Simulation summary

Task: estimate the PBEsol result for orthorhombic B₄Co₂Mo (space group Immm).
Answer: density of electronic states g(E) within roughly 0.2 eV on either side of the Fermi level 0.263 states/eV per atom